Calculated properties

[DFT (PBEsol)] Pd7Al3 (space group C2/m), -0.8% biaxial strain in the (010) plane: density of states within about 0.2 eV of the Fermi energy = 0.305 states/eV per atom, strain energy per atom = 1.260 meV per atom, average of the two in-plane principal stresses (tension taken as positive) = -1.784 GPa
[HSE06+D3(BJ)] Ta₂MoS₄Te₂ (space group P3m1) (remark: doubtful: it includes the strain energy of another functional's geometry): formation enthalpy = -0.9 eV/atom
[MACE-MPA-0 (machine-learned potential)] HfSb₂ (hafnium diantimonide) (space group Pnma): compression modulus = 99 GPa
[DFT (PBEsol)] Hf₃IrPdIn₃ (space group P-6), +2% biaxial strain in the (11-20) plane, other dimensions held (remark: doubtful): strain energy per atom = 13.31 meV per atom
[PET-OMat-S (machine-learned potential)] In4GaP2Sb3 (space group C2): compression modulus = 55 GPa
[HSE06@PBE] Tl₃SbBr₆ (space group Fm-3m): calculated band-gap energy = 1.3 eV
[DFT (PBEsol)] ZnIn₄P₄Se (space group R3m): orientationally averaged effective hole mass (harmonic average) = 0.143 m₀
[DFT (PBEsol)] TaS₂ (tantalum disulfide), 2D form, -2.4% uniaxial strain in its plane, at right angles to a shortest lattice vector: work function = 5.9 eV
[r2SCAN+rVV10] 2H-strontium nickelate, at 9 GPa: average volume per atom = 11 Å³/atom
[DFT (PBEsol)] V₃Ga (vanadium-gallium) (space group P6₃/mmc): average volume per atom = 13 Å³/atom
[HSE06 hybrid DFT] MoCoGaC (space group P-3m1): density of states within about 0.2 eV of the Fermi energy = 0.294 states/eV per atom
[HSE06 hybrid DFT] Pb₄GeSTe₄ (space group I4mm): calculated smallest valence-to-conduction band gap at the same k-point = 1.021 eV